Computed values

Calculations on the reaction Ru(tmm)(CO)3 → C7H5O3Ru* + H* (by C-H scission; Ru(tmm)(CO)3 = tricarbonyl(trimethylenemethane)ruthenium) at a full inhibitor layer of acetic acid (bound by AcOH → C2H3O2* + ½ H2; 6.8 per nm²) on bare Co(0001) (1.47 nm² cell) with r2SCAN+rVV10 (remark: an unconfirmed saddle; the inhibitors move aside, over an unknown barrier) yield a partial charge of the reacting Co atom at the transition state from Bader analysis of 0.21 e, a partial charge of the reacting C atom at the transition state from Bader analysis of -0.40 e and a partial charge of the reacting H atom at the transition state from Bader analysis of -0.14 e.